We ran r2SCAN+rVV10 on the stannite-type Cu2ZnSiTe4 (103) surface and found that its surface energy is 0.58 J/m2.
When the (107) surface plane of Cr2Rh3 intermetallic in I4/mmm is calculated with r2SCAN, the surface energy is 2.18 J/m2.
We ran r2SCAN+rVV10 on the alpha-quartz beryllium fluoride (10-10) surface in P3121 and found that its surface energy is 1.03 J/m2.
We ran r2SCAN on the (010) surface plane of yttrium aluminum oxide (Y4Al4O11) in P1 and found that its surface energy is 1.59 J/m2.
We ran PBEsol on the (10-12) surface of GaTi3N2 in P63/mmc and found that its surface energy is 2.08 J/m2.
We ran r2SCAN+rVV10 on the (110) surface of TiSnO4 in Cmmm and found that its surface energy is 1.45 J/m2.
We ran r2SCAN on the (11-20) surface plane of zinc gallium oxide (Zn2Ga2O5) in P63/mmc and found that its surface energy is 1.05 J/m2.
When the (100) surface plane of Zr3Hg intermetallic in Pm-3n is calculated with r2SCAN, the surface energy is 1.82 J/m2.
We ran r2SCAN on the (21-30) surface of Li3Pd3Be2 in P-62m and found that its surface energy is 1.10 J/m2.
We ran r2SCAN on the ordered Cd0.875Zn0.125Te (110) surface in F-43m and found that its surface energy is 0.27 J/m2.
We ran r2SCAN on the (12-1) surface plane of scandium gallium aluminum nitride (Sc11GaAl12N24) in Pm and found that its surface energy is 1.80 J/m2.
When the (110) surface plane of magnesium beryllium oxide (MgBeO2) in Pna21 is calculated with r2SCAN, the surface energy is 1.33 J/m2.
We ran r2SCAN+rVV10 on the (121) surface plane of rubidium gallium antimonide (Rb3GaSb2) in Ibam (remark: perhaps lowered by a distortion) and found that its surface energy is 0.27 J/m2.
When the (100) surface plane of ZrCrMn intermetallic in Pm is calculated with r2SCAN, the surface energy is 1.90 J/m2.
When the (100) surface plane of Fe3Ni2 intermetallic in P4/mmm is calculated with r2SCAN, the surface energy is 2.56 J/m2.
When the (20-21) surface plane of lanthanum ruthenium boride (LaRu3B2) in P6/mmm is calculated with r2SCAN, the surface energy is 1.94 J/m2.